compound, case, functional, remark, thermochemical reaction threshold ΔE(0 K) [eV]
electron-induced dipolar dissociation of gaseous InClI₂ into Cl⁻ and InI₂⁺, -, PBE0-D3(BJ)//ωB97X-D3(BJ), not checked against measurements, 7.43
the gas-phase ion-pair formation e⁻ + CH2FCF3 → CH2FCF2⁺ + F⁻ + e⁻, "parent molecule: 1,1,1,2-tetrafluoroethane", PBE0-D3(BJ)//ωB97X-D3(BJ), not checked against measurements, 10.31
gas-phase ion-pair formation e⁻ + SnHMe → SnH⁺ + CH3⁻ + e⁻, -, PBE0-D3(BJ)//ωB97X-D3(BJ), not checked against measurements, 9.68
SbCl₂ + I⁺ + 2e⁻ channel in the electron ionization of gas-phase SbCl₂I, -, CCSD(T)//ωB97X-D3(BJ), not checked against measurements, 12.35
gas-phase ion-pair formation e⁻ + CF3CH=CF2 → CF3CHCF⁺ (rearranged) + F⁻ + e⁻, "parent molecule: 1,1,3,3,3-pentafluoropropene", r2SCAN-D4//ωB97X-D3(BJ), not checked against measurements, 8.96
gas-phase dissociative electron attachment e⁻ + MgH(NMe2) → MgH + NMe2⁻, -, CCSD(T)//ωB97X-D3(BJ), not checked against measurements, 2.51
gas-phase dissociative electron attachment e⁻ + cyclopentanone → C5H7O (SMILES O=C1[CH]CCC1) + H⁻, -, ωB97M-V//ωB97X-D3(BJ), not checked against measurements, 3.10
SiH₂(NCO) + H⁺ + 2e⁻ channel in the electron ionization of gas-phase SiH₃(NCO), -, B2GP-PLYP-D3(BJ)//ωB97X-D3(BJ), not checked against measurements, 17.41
gas-phase dissociative ionization e⁻ + Si(O)Me → SiMe + O⁺ + 2 e⁻, -, B2GP-PLYP-D3(BJ)//ωB97X-D3(BJ), not checked against measurements, 19.77
the gas-phase dissociative electron attachment e⁻ + NbH3 → NbH2⁻ + H, -, r2SCAN-D4//ωB97X-D3(BJ), not checked against measurements; a structure keeps a stray imaginary mode, 1.56
the gas-phase dissociative ionization e⁻ + MoF2(NH2) → MoF2 + NH2⁺ + 2 e⁻, -, r2SCAN-D4//ωB97X-D3(BJ), not checked against measurements, 14.74
dissociative electron capture by gaseous AsHBr₂ to give AsHBr + Br⁻, -, ωB97M-V//ωB97X-D3(BJ), not checked against measurements, -0.74
gas-phase dissociative ionization e⁻ + TiF4(PMe3) → TiF3(PMe3) + F⁺ + 2 e⁻, -, PBE0-D3(BJ)//ωB97X-D3(BJ), not checked against measurements, 22.63
gas-phase ion-pair formation e⁻ + SnMeI → SnMe⁺ + I⁻ + e⁻, -, B2GP-PLYP-D3(BJ)//ωB97X-D3(BJ), not checked against measurements, 6.68
gas-phase dissociative ionization e⁻ + n-C5H12 → nPr⁺ (rearranged) + C2H5 + 2 e⁻, parent molecule: pentane, ωB97M-V//ωB97X-D3(BJ), -, 10.79
"dissociative electron ionisation of an isolated GaCl₃(AsH₃) molecule into GaCl₂(AsH₃)⁺, atomic chlorine and 2 outgoing electrons", -, PBE0-D3(BJ)//ωB97X-D3(BJ), not checked against measurements, 11.02